Simulation summary

Q: What does r2SCAN + SOC give for orthorhombic H<sub>4</sub>MnN<sub>2</sub>O<sub>4</sub>S (space group Pccn)?
A: The magnetic anisotropy constant K is 0.0029 MJ/m³ and the E<sub>MCA</sub> is 0.0020 meV per magnetic atom.

Q: What does DFT (r2SCAN) give for BaPt2Al (space group R-3m)?
A: The electric field gradient V<sub>zz</sub> at Pt is 16.4 ×10²¹ V/m² and the Pt-site field-gradient asymmetry parameter is 0.00.

Q: What does r2SCAN+U give for orthorhombic CaO<sub>10</sub>P<sub>2</sub>V<sub>2</sub> (space group Fdd2)?
A: The root-mean-square displacement of phosphorus atoms along a at 298 K is 0.063 angstrom, the rms displacement of P along the b axis at 298 K is 0.058 angstrom, the root-mean-square displacement of phosphorus along the c axis at 298 K is 0.060 angstrom, the root-mean-square displacement of oxygen atoms along a at 298 K is 0.081 angstrom, the rms displacement of O along the b axis at 298 K is 0.083 angstrom and the root-mean-square displacement of oxygen along the c axis at 298 K is 0.086 angstrom.

Q: What does r2SCAN + SOC give for tetragonal As<sub>2</sub>FeZr (space group P4/nmm)?
A: The orbital moment μ<sub>L</sub> of Zr for spins parallel to the c axis is -0.007 Bohr magnetons, the orbital moment μ<sub>L</sub> of Fe for spins parallel to the c axis is 0.065 Bohr magnetons, the m<sub>L</sub>(Zr) with spins along the a direction is -0.008 Bohr magnetons and the m<sub>L</sub>(Fe) with spins along the a direction is 0.073 Bohr magnetons.